Computed values

LaAg3Ga [Cm]; r²SCAN; Ga 4s orbital occupancy per atom: 1.3; barycentre of the filled part of the Ga 4s band referenced to the Fermi energy: -6.51 eV; Ga 4p orbital occupancy per atom: 2.6; barycentre of the filled part of the Ga 4p band referenced to the Fermi energy: -2.32 eV
Li₂IrPtCd₂In₂ [P4̄m2]; r²SCAN; Ir 5d orbital occupancy per atom: 8.4; barycentre of the filled part of the Ir 5d band referenced to the Fermi energy: -2.23 eV; Pt 5d orbital occupancy per atom: 9.2; barycentre of the filled part of the Pt 5d band referenced to the Fermi energy: -3.24 eV; Cd 4d orbital occupancy per atom: 10; barycentre of the filled part of the Cd 4d band referenced to the Fermi energy: -9.12 eV
NbNi₁₅Ge₄ [P4/mmm]; r²SCAN; Nb 4d orbital occupancy per atom: 4.4; barycentre of the filled part of the Nb 4d band referenced to the Fermi energy: -3.89 eV; Ni 3d orbital occupancy per atom: 8.9; barycentre of the filled part of the Ni 3d band referenced to the Fermi energy: -2.21 eV; Ge 4s orbital occupancy per atom: 1.5; barycentre of the filled part of the Ge 4s band referenced to the Fermi energy: -9.99 eV
YAl₈ [I4/mmm]; r²SCAN; Y 4d orbital occupancy per atom: 2.6; barycentre of the filled part of the Y 4d band referenced to the Fermi energy: -2.55 eV; Al 3p orbital occupancy per atom: 2.0; barycentre of the filled part of the Al 3p band referenced to the Fermi energy: -4.14 eV
Mg₂Cu₃Ge [R3̄m]; r²SCAN; Cu 3d orbital occupancy per atom: 9.8; barycentre of the filled part of the Cu 3d band referenced to the Fermi energy: -3.59 eV; Ge 4s orbital occupancy per atom: 1.6; barycentre of the filled part of the Ge 4s band referenced to the Fermi energy: -9.51 eV; Ge 4p orbital occupancy per atom: 3.8; barycentre of the filled part of the Ge 4p band referenced to the Fermi energy: -4.17 eV
C₂H₁₂Fe₂N₂O₁₀P₂ [P2₁/c]; r²SCAN+U+rVV10; N 2p orbital occupancy per atom: 3.9; N 2p-band center vs. VBM (occupied states): -7.01 eV; H 1s orbital occupancy per atom: 0.5; H 1s-band center vs. VBM (occupied states): -6.16 eV; Fe 3d orbital occupancy per atom: 5.6; Fe 3d-band center vs. VBM (occupied states): -5.76 eV
Y2NbRu3 [Cmmm]; r²SCAN; Y 4d orbital occupancy per atom: 2.1; barycentre of the filled part of the Y 4d band referenced to the Fermi energy: -2.23 eV; Nb 4d orbital occupancy per atom: 3.9; barycentre of the filled part of the Nb 4d band referenced to the Fermi energy: -2.89 eV; Ru 4d orbital occupancy per atom: 7.4; barycentre of the filled part of the Ru 4d band referenced to the Fermi energy: -2.17 eV
La₂NTeF [I4̄m2]; r²SCAN; La 5d orbital occupancy per atom: 1.5; La 5d-band center vs. VBM (occupied states): -2.97 eV; La 4f orbital occupancy per atom: 0.2; La 4f-band center vs. VBM (occupied states): -1.55 eV; N 2p orbital occupancy per atom: 3.9; N 2p-band center vs. VBM (occupied states): -1.09 eV